Calculated properties

amorphous Al<sub>2</sub>O<sub>3</sub> with 7.2 OH per 100 Å² of surface, reaction O-H* + Mo(NtBu)2(NMe2)2 → O-Mo(NtBu)2(NMe2)* + HNMe2 (Mo(NtBu)2(NMe2)2 = bis(tert-butylimido)bis(dimethylamido)molybdenum) at a full inhibitor layer of acetylacetone (enol) (bound by Hacac + OH* → C5H7O2* + H2O; 3.6 per nm²), A = 1.11 nm², P = 10 Pa / transition-state theory on ωB97M-V//r2SCAN+rVV10 (remark: not checked against measurements; a surface atom is drawn up, over an unknown barrier; an unconfirmed saddle; one patch of a glass that a learned potential made; the slab has a lower form; with estimated vibrations) / base-10 logarithm of the reverse rate coefficient in s⁻¹ at 250 °C: 7.9 / log10 of the reaction probability per surface collision at 250 °C: -16.1
pristine (100) surface of TiN, reaction [C4H7O]* + MoO2Cl2 → Cl* + [C4H7O]MoO2Cl* at a full inhibitor layer of butanal (bound by butanal → C4H7O* + ½ H2; 5.6 per nm²), A = 1.78 nm², P = 10 Pa / transition-state theory on optB88-vdW//r2SCAN+rVV10 (remark: not checked against measurements; from a constrained structure, not a true saddle; the top may be a constrained point on the way into the layer; with estimated vibrations) / base-10 logarithm of the reverse rate coefficient in s⁻¹ at 400 °C: -0.3
amorphous SiO<sub>2</sub> with 4.1 OH per 100 Å² of surface, reaction [C2H2N3]* + HfCp(NMe2)3 → NMe2* + [C2H2N3]Hf(C5H5)(NMe2)2 (HfCp(NMe2)3 = (cyclopentadienyl)tris(dimethylamido)hafnium) at a full inhibitor layer of 1,2,4-triazole (bound by triazole + OH* → C2H2N3* + H2O; 3.4 per nm²), A = 1.45 nm², P = 10 Pa / transition-state theory on HSE06-D3(BJ)//r2SCAN+rVV10 (remark: not checked against measurements; a higher saddle may lie on the way; an unconfirmed saddle; one patch of a glass that a learned potential made; the by-product is still bonded; the slab has a lower form; with estimated vibrations) / base-10 logarithm of the reverse rate coefficient in s⁻¹ at 250 °C: 7.6
bare amorphous HfO<sub>2</sub> surface, reaction [C2H6N]* + MoO2Cl2 → Cl* + [C2H6N]MoO2Cl at a full inhibitor layer of (dimethylamino)trimethylsilane (bound by SiMe3(NMe2) → SiC3H9* + C2H6N*; 0.8 per nm²), A = 1.19 nm², P = 10 Pa / transition-state theory on rev-vdW-DF2//r2SCAN+rVV10 (remark: not checked against measurements; from a constrained structure, not a true saddle; in the adsorbed product the ligand only bridges to the surface; one patch of a glass that a learned potential made; with estimated vibrations) / base-10 logarithm of the reverse rate coefficient in s⁻¹ at 400 °C: 9.9
clean (110) facet of W, reaction MoCl5 → MoCl4* + Cl* at a full inhibitor layer of isopropanol (bound by iPrOH → C3H7O* + ½ H2; 4.0 per nm²), less one molecule per cell,, A = 1.48 nm², P = 10 Pa / transition-state theory on r2SCAN+rVV10 (remark: not checked against measurements; from a constrained structure, not a true saddle; other bonds change too; the inhibitors move aside, over an unknown barrier; with estimated vibrations) / base-10 logarithm of the reverse rate coefficient in s⁻¹ at 400 °C: 10.5
bare Cu(111), reaction C4H10N* + H2O → BuNH2 + OH* at a full inhibitor layer of butylamine (bound by BuNH2 → C4H10N* + ½ H2; 6.1 per nm²), 1.48 nm² cell, gas at 10 Pa / transition-state theory on rev-vdW-DF2//r2SCAN+rVV10 (remark: r2SCAN+rVV10 missed its lab check on layers' densities and losses; an unconfirmed saddle; with estimated vibrations) / base-10 logarithm of the reverse rate coefficient in s⁻¹ at 250 °C: 9.3 / log10 of the reaction probability per surface collision at 250 °C: -6.3
clean (0001) facet of Ru, reaction AlMe2(OiPr) → AlMe(OiPr)* + Me* (AlMe2(OiPr) = isopropoxodimethylaluminium) at a full inhibitor layer of acetylacetone (enol) (bound by Hacac → C5H7O2* + ½ H2; 2.5 per nm²), less one molecule per cell,, A = 1.57 nm², P = 10 Pa / transition-state theory on r2SCAN+rVV10 (remark: not checked against measurements; other bonds change too; with estimated vibrations) / base-10 logarithm of the reverse rate coefficient in s⁻¹ at 250 °C: -0.7
Cu2O(100) with 5.6 bridging OH per nm² (a model of copper's native oxide), reaction O-H* + HfCpCl3 → O-Hf(C5H5)Cl2* + HCl (HfCpCl3 = trichloro(cyclopentadienyl)hafnium), 1.43 nm² cell, gas at 10 Pa / transition-state theory on rev-vdW-DF2//r2SCAN+rVV10 (remark: this method missed its lab check on sticking probabilities) / base-10 logarithm of the reverse rate coefficient in s⁻¹ at 250 °C: 9.5 / log10 of the reaction probability per surface collision at 250 °C: -2.0
hydroxylated m-ZrO<sub>2</sub>(-111) surface (4.5 bridging OH/nm²), reaction HfI4 → HfI3* + I*, A = 1.33 nm², P = 10 Pa / transition-state theory on optB88-vdW//r2SCAN+rVV10 (remark: r2SCAN+rVV10 missed its lab check on sticking probabilities) / base-10 logarithm of the reverse rate coefficient in s⁻¹ at 250 °C: 8.6
β-Si<sub>3</sub>N<sub>4</sub>(0001) with 6.0 OH/nm² and 6.0 NH/nm², reaction O-H* + Hf(NO3)4 → O-Hf(NO3)3* + HNO3, A = 1.50 nm², P = 10 Pa / transition-state theory on HSE06-D3(BJ)//r2SCAN+rVV10 (remark: r2SCAN+rVV10 missed its lab check on sticking probabilities; the slab has a lower form) / base-10 logarithm of the reverse rate coefficient in s⁻¹ at 250 °C: 12.8 / log10 of the reaction probability per surface collision at 250 °C: -1.5
amorphous Ta<sub>2</sub>O<sub>5</sub> with 4.7 OH per 100 Å² of surface, reaction O-H* + MoO2Cl2 → O-MoO2Cl* + HCl, A = 1.27 nm², P = 10 Pa / transition-state theory on ωB97M-V//r2SCAN+rVV10 (remark: r2SCAN+rVV10 missed its lab check on sticking probabilities; a higher saddle may lie on the way; a lower path may exist; a proton moves first, over the path's highest saddle; one patch of a glass that a learned potential made; other bonds change too; the slab has a lower form; with estimated vibrations) / base-10 logarithm of the reverse rate coefficient in s⁻¹ at 250 °C: 11.7 / log10 of the reaction probability per surface collision at 250 °C: 0.0
bare Mo(110), reaction MoO2Cl2 → MoOCl2* + O* at a full inhibitor layer of HCOOH (bound by HCOOH → CHO2* + ½ H2; 7.2 per nm²), 1.54 nm² cell, gas at 10 Pa / transition-state theory on r2SCAN+rVV10 (remark: not checked against measurements; from a constrained structure, not a true saddle; with estimated vibrations) / base-10 logarithm of the reverse rate coefficient in s⁻¹ at 400 °C: 9.5